* monoclinic Ag2 In2 Se3 Te1 in C2: HSE06 hybrid DFT hole effective mass (harmonic mean over directions) 0.232 mₑ, energy relative to the composition-weighted average of AgInTe$_2$ and AgInSe$_2$ in their I-42d forms 7.113 meV/atom
* K2AcScSe4 in P2/m: DFT (PBEsol) hole effective mass (harmonic mean over directions) 0.452 mₑ, shear modulus (VRH average) 21.98 GPa, VRH-averaged elastic modulus E 55.01 GPa, ν (Hill average) 0.252, polycrystalline longitudinal elastic wave velocity v$_l$ 3.762 km/s
* tetragonal Be1 Li2 S4 Sn1 in I-4: PBEsol+SOC hole effective mass (harmonic mean over directions) 0.615 mₑ
* triclinic Al1 Ga1 O1 S3 Zn1 in P1: DFT (PBEsol) hole effective mass (harmonic mean over directions) 1.031 mₑ, shear modulus (VRH average) 31.05 GPa, VRH-averaged elastic modulus E 79.37 GPa, maximum zone-centre phonon frequency ω$_{max}$ of the modelled cell 686.2 1/cm, energy relative to the composition-weighted average of ZnGaAlS$_4$ and ZnGaAlO$_4$ in their I-4 forms 36.65 meV/atom, ν (Hill average) 0.278
* monoclinic As2 H3 Li3 in Pm: r2SCAN+D4 hole effective mass (harmonic mean over directions) 0.593 mₑ
* Ba2HgO3 in R-3m: DFT (PBEsol) hole effective mass (harmonic mean over directions) 1.517 mₑ, shear modulus (VRH average) 12.86 GPa, VRH-averaged elastic modulus E 36.09 GPa, elastic stiffness c11 79.07 GPa, elastic stiffness c12 43.69 GPa
* triclinic Au1 Cl7 Pb1 Sn1 in P1: DFT (PBEsol) (remark: doubtful) hole effective mass (harmonic mean over directions) 1.982 mₑ
* monoclinic Hf1 La2 Mg1 O6 in C2/m: DFT (PBEsol) (remark: doubtful) hole effective mass (harmonic mean over directions) 1.555 mₑ